Simulation summary

According to r2SCAN+rVV10 with HSE06 band edges, Mo0.75W0.25S2/ZrS2 bilayer (remark: this method failed a lab check: barrier for holes) has a valence band discontinuity ΔE_v (positive if higher in ZrS2) of -0.785 eV.